Calculated properties

Compound, System, Method, Remark, NQCC C_Q for ¹⁷O [MHz], η_Q
amorphous InGaZnO4, "O atom (neighbours Ga at 1.82 Å (which has 4 O), Zn at 1.91 Å (4 O), In at 2.27 Å (6 O); 1.47 Å from the defect) at an O vacancy (charge +2; the missing O was bonded to 1 In and 2 Ga; nearest metals Ga at 1.9 Å, Ga at 2.2 Å, In at 2.3 Å, Zn at 2.8 Å and Zn at 2.9 Å)", HSE06 on r2SCAN geometries, such values missed their lab check; a learned potential made the glass, 4.56, 0.46